{"compound": "4H-silicon carbide", "space_group": "P63mc", "system": "complex formed by Mg on the Si site and Mg on the Si site, 4H polytype, charge +1, spin 5/2, on the hexagonal site of Si and the quasi-cubic site of Si, about Cs symmetry, nucleus: C with 2 Si at 1.81 to 1.82 Å and 2 Mg at 2.06 to 2.08 Å, with the most spin", "method": "HSE", "¹³C hyperfine tensor eigenvalue with the smallest absolute value [MHz]": 0.00, "¹³C hyperfine principal value A2 (intermediate in magnitude) [MHz]": -3.89, "largest-magnitude principal value of the ¹³C hyperfine tensor [MHz]": 28.1, "core contribution to A_iso(¹³C) [MHz]": -14.6}
{"compound": "diamond (carbon)", "system": "complex formed by a substitutional N impurity and a substitutional S impurity, charge +2, spin 1/2, about C3v symmetry, nucleus: C with 4 C at 1.53 to 1.55 Å, 3.17 Å from the atom with the most spin, mean of 6 alike", "method": "HSE", "¹³C hyperfine tensor eigenvalue with the smallest absolute value [MHz]": 5.85, "¹³C hyperfine principal value A2 (intermediate in magnitude) [MHz]": 6.00, "largest-magnitude principal value of the ¹³C hyperfine tensor [MHz]": 8.44, "core contribution to A_iso(¹³C) [MHz]": -0.30}